Calculated properties

A substitutional Pb impurity at the In site (Pb$_{\mathrm{In}}$) in La$_2$InBi$_5$ (Cmmm, orthorhombic) (1 in 4) was studied in r²SCAN, where its unit cell dimension a equals 9.731 Å, its b-axis lattice constant equals 9.929 Å, its unit-cell parameter c equals 5.128 Å, its mean distance between the dopant and its 12 nearest neighbours equals 3.552 Å and its change in average atomic volume equals 0.441 %.
Within r²SCAN, Sc$_5$CoGa$_4$ (P4/mmm, tetragonal) is found to have an atomic volume of 18.1 Å³/atom.
Within r2SCAN+D3(BJ), a substitutional P impurity at the B site (P$_{\mathrm{B}}$) in MoB$_3$ (molybdenum triboride) (R-3m, rhombohedral) (1 in 24) is found to have a density of electronic states g(E) within roughly 0.4 eV on either side of the Fermi level of 0.195 states/eV per atom.
BaCo$_2$B$_2$ (I4/mmm, tetragonal) was studied in PBEsol, where its incompressibility equals 106 GPa.
LaCu$_2$P$_2$ (P-3m1, trigonal) was studied in PBEsol, where its density of electronic states g(E) within roughly 0.2 eV on either side of the Fermi level equals 0.567 states/eV per atom, its arithmetic mean of the Voigt and Reuss shear moduli equals 38.54 GPa, its polycrystalline Young's modulus (Hill) equals 103.3 GPa, its second-order elastic constant C$_{11}$ equals 171.1 GPa, its second-order elastic constant C$_{12}$ equals 66.71 GPa and its second-order elastic constant C$_{13}$ equals 74.34 GPa.
Within MACE-MPA-0 (machine-learned potential), BeZnTe2 (P3m1) is found to have an incompressibility of 54 GPa.
Within HSE06, a substitutional I impurity at the Po site (I$_{\mathrm{Po}}$) in ThOPo (P4/nmm, tetragonal) (1 in 8) is found to have a theoretical widest DOS gap near the Fermi level E$_F$ of 0.961 eV and a theoretical occupied-unoccupied gap of 0.000 eV.
Within evGW0@r2SCAN, a neutral P vacancy (site 1 of 2) in K2P3 (Fddd) (40-atom cell) is found to have a theoretical occupied-unoccupied gap of 1.622 eV.
Within r²SCAN, a substitutional Pt impurity at the Hf site (Pt$_{\mathrm{Hf}}$) (4-fold site) in Hf$_3$Si$_2$ (P4/mbm, tetragonal) (1 in 24) is found to have a substitution energy E$_{sub}$ of 0.02 eV.
Be$_6$NiZn(11-20) surface (R-3m, rhombohedral) (7.3 Å film) was studied in r²SCAN, where its average nearest-neighbour interatomic distance equals 2.194 Å, its distance between the top and bottom atomic planes of the slab equals 6.571 Å and its minimum interatomic distance equals 2.148 Å.
A neutral Co-on-Sc antisite (Co$_{\mathrm{Sc}}$) in ScNbCo$_2$Sb$_2$ (Pmn2$_1$, orthorhombic) (24-atom cell) was studied in r²SCAN, where its average outward breathing displacement of the defect's nearest neighbours equals -0.043 Å and its max. displacement of host atoms equals 0.088 Å.
Ru$_8$Ge (C2/m, monoclinic) was studied in r²SCAN, where its density of electronic states g(E) within roughly 0.4 eV on either side of the Fermi level equals 0.878 states/eV per atom.
Within HSE06, In$_2$SiS$_5$ (P1, triclinic) is found to have a unit cell dimension a of 6.207 Å, a b-axis lattice constant of 6.412 Å, a unit-cell parameter c of 6.427 Å, a calculated density of 3.081 g cm⁻³, an average nearest-neighbour interatomic distance of 2.218 Å and an average distance d$_{avg}$ from Si to the 4 nearest atoms of 2.139 Å.
Within PBEsol, Y$_3$AgZn$_2$(101) surface (P4/mmm, tetragonal) (10.1 Å film) is found to have a density of electronic states g(E) within roughly 0.2 eV on either side of the Fermi level of 1.008 states/eV per atom.
CuSe$_2$Cl (P2$_1$/c, monoclinic) was studied in HSE06+D3(BJ), where its theoretical E$_{gap}$ equals 1.56 eV. When it is measured, the optical gap is 1.6 eV (single crystal, 298 K, spectral reflectance).
Ca$_4$O$_3$F$_2$(110) surface (C2/m, monoclinic) (12.6 Å film) was studied in LDA, where its ionization potential equals 4.39 eV.